At the r²SCAN with HSE06 band edges level, Ge on Ti's site in TiGe2O6 (space group C2/c) (remark: further charges may be stable) shows a PL FWHM (300 K, electron capture, initial charge +1) of 0.72 eV.
At the r²SCAN with HSE06 band edges level, the Fe_Sc defect in CaFe2O4-type strontium scandate (site 4c at 0.07 0.25 0.39) (remark: further charges may be stable) shows a spectral width of the emission at T = 300 K (h⁺ capture, initial q = -1) of 0.63 eV.
According to r²SCAN with HSE06 band edges, the Er_Zn defect in Zn2Ge2AsP3 (space group No. 5) has a spectral width of the emission at T = 300 K (h⁺ capture, initial q = 0) of 0.19 eV.
At the r²SCAN with HSE06 band edges level, Ca vacancy in aragonite CaCO3 (space group Pnma) (remark: further charges may be stable) shows a PL FWHM (300 K, electron capture, initial charge -1) of 0.87 eV.
According to r²SCAN with HSE06 band edges, Ba on K's site in KNaLaNbO5 (space group P4/nmm) (remark: further charges may be stable) has a spectral width of the emission at T = 300 K (h⁺ capture, initial q = 0) of 0.71 eV.
At the r²SCAN with HSE06 band edges level, vanadium substituting for Ta in B-tantala (remark: further charges may be stable) shows a spectral width of the emission at T = 300 K (h⁺ capture, initial q = -1) of 0.62 eV.
At the r²SCAN with HSE06 band edges level, the Cu_i defect in celestine (strontium sulfate) (remark: further charges may be stable) shows a PL FWHM (300 K, electron capture, initial charge +2) of 0.88 eV.
According to r²SCAN with HSE06 band edges, the Fe_Ga defect in ordered In0.5Ga0.5N (space group No. 26) has a PL FWHM (300 K, electron capture, initial charge +1) of 0.44 eV.
At the r²SCAN with HSE06 band edges level, the Nd_Ca defect in Ba2CaF6 (space group No. 71) (remark: further charges may be stable) shows a spectral width of the emission at T = 300 K (h⁺ capture, initial q = 0) of 0.71 eV.
At the r²SCAN+rVV10 with HSE06 band edges level, the F_Se defect in 2H-tungsten diselenide shows a spectral width of the emission at T = 300 K (h⁺ capture, initial q = 0) of 0.35 eV.
According to r²SCAN+rVV10 with HSE06 band edges, Te on Zn's site in Zn3BeTe4 (space group P-43m) has a spectral width of the emission at T = 300 K (h⁺ capture, initial q = -1) of 0.48 eV.
At the r²SCAN with HSE06 band edges level, Y vacancy in gamma-Y2Si2O7 (space group P21/c) shows a PL FWHM (300 K, electron capture, initial charge -2) of 0.82 eV.
According to r²SCAN with HSE06 band edges, the F_O defect in Sr2ZnMoO6 (space group No. 87) (site 8h at 0.22 0.3 0) (remark: further charges may be stable) has a spectral width of the emission at T = 300 K (h⁺ capture, initial q = 0) of 0.61 eV.
At the r²SCAN with HSE06 band edges level, the Ba_K defect in K2MgH4 (space group No. 139) shows a spectral width of the emission at T = 300 K (h⁺ capture, initial q = 0) of 0.49 eV.
At the r²SCAN+rVV10 with HSE06 band edges level, Cd on Rb's site in rock-salt RbH (space group Fm-3m) shows a spectral width of the emission at T = 300 K (h⁺ capture, initial q = -1) of 0.76 eV.
At the DD-RSH-CAM level, Li on Sr's site in SrHfO3 (space group Pnma) shows a PL FWHM (300 K, electron capture, initial charge 0) of 0.71 eV.